Calculated properties

According to DFT-PBEsol, AlAs (F-43m) (under uniaxial compression along [110], all other stress components relaxed) (remark: past the first instability in r2SCAN) has a true compressive stress at 14% compression of 19.8 GPa, a true compressive stress at 16% compression of 21.3 GPa and a true compressive stress at 18% compression of 20.9 GPa.